Computed values

Q: What does DFT (r2SCAN) give for a TiSi2O6(0 0 1) slab [P-1]?
A: The surface energy γ is 0.03 J m⁻².

Q: What does DFT (r2SCAN) give for the (10-13) surface of Mg-Ni-Pt compound Mg2Ni3Pt [P6_3/mmc]?
A: The surface energy γ is 1.81 J m⁻².

Q: What does r2SCAN+rVV10 give for a Ga5AlSb5As(1 3 2) slab [Pmm2]?
A: The surface energy γ is 0.72 J m⁻².

Task: estimate the DFT (r2SCAN) result for a La2NSeF(1 0 -1) slab [P2_1/m].
Answer: surface energy γ 0.68 J m⁻²

Task: estimate the r2SCAN+rVV10 result for the (2 1 0) surface of Rh-Ag-In compound Rh4AgIn5 [P4/m].
Answer: surface energy γ 1.34 J m⁻²

Task: estimate the DFT (r2SCAN) result for the (100) surface of BaSrLuH7 [C2/c].
Answer: surface energy γ 0.37 J m⁻²

Task: estimate the DFT (r2SCAN) result for the (0001) surface of nickel zinc germanide Ni2ZnGe3 [R-3m] (non-spin-polarized).
Answer: surface energy γ 0.77 J m⁻²

Task: estimate the DFT (r2SCAN) result for the (11-26) surface of Ti3Os5Ge2 [R-3m].
Answer: surface energy γ 2.86 J m⁻²

Task: estimate the DFT (r2SCAN) result for the (11-1) surface of wolframite InTaO4 [P2/c].
Answer: surface energy γ 1.07 J m⁻²

Task: estimate the DFT (r2SCAN) result for the (121) surface of CaMoO3 [Pnma].
Answer: surface energy γ 1.49 J m⁻²

Task: estimate the DFT (r2SCAN) result for a Ni3P-type Ta3Ge(1 1 0) slab.
Answer: surface energy γ 2.20 J m⁻²

Q: What does DFT (r2SCAN) give for an ordered LiTa0.25Nb0.75O3(10-11) slab [R3]?
A: The surface energy γ is 1.17 J m⁻².